monoclinic Ag4 Sb1 Te4 (No. 12)
functional: r2SCAN+rVV10
interband ε2 (3 eV): 15
interband ε2 (5 eV): 5.9

BaAu5 (P6/mmm)
functional: DFT-r2SCAN
unscreened plasma energy of free electrons: 5.60 eV
least unscreened plasma energy over polarisations: 4.50 eV
lowest plasmon: 9.68 eV
plasmonic quality −ε1/ε2 at 633 nm: 0.47
sunlight absorbed by an opaque piece: 36 %
daylight through a 10 nm film: 46 %

orthorhombic Pt10 Sr1 Y1 (No. 47)
functional: DFT-r2SCAN
resistivity times mean free path along worst axis: 14.5 ×10⁻¹⁶ Ω m²

RbTlNiCl6 (P312)
functional: DFT-HSE06
calculated band gap: 3.49 eV

triclinic C13H13ClN2O (No. 2)
functional: r2SCAN+rVV10
formation energy: -0.21 eV/atom

orthorhombic Ge1 Hf3 Ru4 (No. 47)
functional: DFT-r2SCAN
bulk modulus: 216 GPa

monoclinic Cu1 F5 Tl1 (No. 15)
functional: r2SCAN+U
mean Bader basin volume (Tl): 14.9 Å³
mean Bader basin volume (Cu): 8.8 Å³
mean Bader basin volume (F): 15.2 Å³

Ba4Si2Te5Se3 (P1)
functional: DFT-HSE06
calculated least direct gap: 2.18 eV
calculated band gap with spin-orbit coupling: 2.02 eV
calculated least direct gap with spin-orbit coupling: 2.03 eV

tetragonal Cu1 Ge4 Rh3 Y2 (No. 115)
functional: DFT-r2SCAN
width of hyperbolic range: 0.00 eV
mean interband ε2 from 800 to 2500 nm: 42

RhTe (P21/c)
functional: DFT-r2SCAN
plasma frequency: 2.72 eV
rms Fermi velocity: 3.54 ×10⁵ m/s
resistivity times mean free path: 25.0 ×10⁻¹⁶ Ω m²
lowest plasma frequency: 2.37 eV
highest plasma frequency: 3.18 eV
resistivity times mean free path along best axis: 20.0 ×10⁻¹⁶ Ω m²

monoclinic Ge1 In1 O3 (No. 15)
functional: r2SCAN shifted to the HSE06 gap
refractive index at long wavelengths: 2.05
electronic permittivity: 4.20
refractive index at 589 nm: 2.15
birefringence at long wavelengths: 0.033
birefringence at 589 nm: 0.049
Abbe number: 11

monoclinic Ca2 Mn1 O7 V1 (No. 8)
functional: r2SCAN+U
elastic constant (C46): 18.4 GPa

triclinic Rh1 Ru1 Te6 (No. 2)
functional: r2SCAN+rVV10
plasma frequency: 2.61 eV
rms Fermi velocity: 3.75 ×10⁵ m/s
resistivity times mean free path: 28.6 ×10⁻¹⁶ Ω m²
lowest plasma frequency: 2.21 eV
highest plasma frequency: 2.94 eV
resistivity times mean free path along best axis: 23.4 ×10⁻¹⁶ Ω m²

Cs3OAt (P63/mmc)
functional: r2SCAN+rVV10
volume: 40.3 Å³/atom

monoclinic As4 Ba2 Ca1 Ga2 (No. 12)
functional: r2SCAN+rVV10
elastic constant (C44): 20.1 GPa
elastic constant (C55): 24.9 GPa
elastic constant (C66): 30.5 GPa
elastic constant (C15): 1.2 GPa
elastic constant (C25): -1.7 GPa
elastic constant (C35): 6.4 GPa

orthorhombic Al2 Ge2 Ra3 (No. 71)
functional: DFT-r2SCAN
resistivity times mean free path along worst axis: 502 ×10⁻¹⁶ Ω m²

hexagonal Ca1 Mg2 O12 S3 (No. 176)
functional: DFT-r2SCAN
shear modulus: 38.3 GPa
Young's modulus: 86.5 GPa
Poisson ratio: 0.13
density: 2.83 g/cm³
hydrostatic bulk modulus: 31.4 GPa
universal anisotropy index: 1.0

rhombohedral As10 Te3 (No. 166)
functional: r2SCAN+rVV10
interband ε2 (0.5 eV): 39
interband ε2 (0.75 eV): 41
interband ε2 (1 eV): 43
interband ε2 (1.25 eV): 48
interband ε2 (1.5 eV): 39
interband ε2 (2 eV): 41

SrAlH5 (Pbcm)
functional: DFT-r2SCAN
mean Bader basin volume (Sr): 17.9 Å³
mean Bader basin volume (Al): 4.5 Å³
mean Bader basin volume (H): 10.0 Å³

C9H11IO3 (P-1)
functional: r2SCAN+rVV10
mean Bader basin volume (C): 8.2 Å³
mean Bader basin volume (H): 5.9 Å³
mean Bader basin volume (O): 15.5 Å³
mean Bader basin volume (I): 47.1 Å³

monoclinic Fe3 Ga4 (No. 12)
functional: DFT-r2SCAN
resistivity times mean free path along worst axis: 57.4 ×10⁻¹⁶ Ω m²

monoclinic Ca1 Cr1 La1 Mo1 O6 (No. 7)
functional: r2SCAN+U
mean electron effective mass: 16.00 m_e

La2CuGa (Pmmn)
functional: DFT-r2SCAN
interband ε2 (3 eV): 13
interband ε2 (5 eV): 7.6

Ni2IrGe (P4/mmm)
functional: DFT-r2SCAN
bulk modulus: 237 GPa